Computed values

gaseous SnF(hmds), name: (bis(trimethylsilyl)amido)fluorotin / binary-encounter-Bethe (BEB) theory on G0W0 levels//ωB97X-D3(BJ) (remark: this method missed its lab check) / total electron ionization (EI) cross-section maximum: 33.1 Å²
gaseous Re(NMe2), name: (dimethylamido)rhenium / binary-encounter-Bethe (BEB) theory on G0W0 levels//ωB97X-D3(BJ) (remark: not checked against measurements) / total electron ionization (EI) cross-section maximum: 16.4 Å² / E(σ_max) for electron-impact ionization: 65 eV
gaseous GaH3(C2H4), name: (ethylene)trihydridogallium / binary-encounter-Bethe (BEB) theory on Hartree-Fock orbitals with an ωB97M-V threshold (remark: this method missed its lab check) / total electron ionization (EI) cross-section maximum: 9.49 Å²
gaseous FeH, name: iron monohydride / binary-encounter-Bethe (BEB) theory on Hartree-Fock orbitals with an ωB97M-V threshold (remark: not checked against measurements; Hartree-Fock's electronic state differs from DFT's, so it's rougher) / total electron ionization (EI) cross-section maximum: 4.82 Å²
gaseous V(NtBu)Br3, name: tribromo(tert-butylimido)vanadium / binary-encounter-Bethe (BEB) theory on Hartree-Fock orbitals with an ωB97M-V threshold (remark: not checked against measurements; its ionization threshold is unsure) / total electron ionization (EI) cross-section maximum: 25.9 Å² / E(σ_max) for electron-impact ionization: 72 eV
gaseous IrOCl3, name: trichlorooxoiridium / binary-encounter-Bethe (BEB) theory on G0W0 levels//ωB97X-D3(BJ) (remark: not checked against measurements) / total electron ionization (EI) cross-section maximum: 16.8 Å² / E(σ_max) for electron-impact ionization: 75 eV
gaseous BMe2(OPh), name: dimethyl(phenoxy)borane / binary-encounter-Bethe (BEB) theory on Hartree-Fock orbitals with an ωB97M-V threshold (remark: this method missed its lab check) / total electron ionization (EI) cross-section maximum: 20.8 Å²
gaseous Al(CF3)Cl, name: chloro(trifluoromethyl)aluminium / binary-encounter-Bethe (BEB) theory on Hartree-Fock orbitals with an ωB97M-V threshold (remark: this method missed its lab check) / total electron ionization (EI) cross-section maximum: 9.68 Å²